- strontium pyroniobate (No. 12), neutral oxygen vacancy (VO) (2-fold site), 33-atom host supercell, chemical potentials taken from the elemental phases: PBEsol formation energy 5.8 eV